Calculated properties

With PBEsol with a finer k-mesh on r2SCAN+rVV10 geometries, we obtain for (001)-oriented polar orthorhombic Hf0.5Zr0.5O2 (space group Pca2_1) between short-circuited titanium-terminated TiN(111) electrodes (8 cation planes thick, ordered alloy, rock-salt TiN strained to fit the film, abrupt single-domain model, polarization counted from cubic fluorite, polarized from bottom to top, with one added O atom between cation planes 1 and 2 from the bottom, one per 79 Å², neutral cell) (remark: not checked against measurements; the film became distorted at an interface) a formation energy of the added O (relative to O2 at 0 K, uncorrected) of -2.47 eV.
With PBEsol on r2SCAN+rVV10 geometries, we obtain for a shorted capacitor of polar (Pca21) Hf0.5Zr0.5O2 (001) between Mo(110) electrodes (8 cation planes thick, ordered alloy, bcc Mo strained to fit the film, abrupt single-domain model, polarization counted from cubic fluorite, polarized from bottom to top, with one added O atom between cation planes 6 and 7 from the bottom, one per 79 Å², neutral cell) (remark: not checked against measurements; includes a change in the film far from the defect) a formation energy of the added O (relative to O2 at 0 K, uncorrected) of -1.76 eV.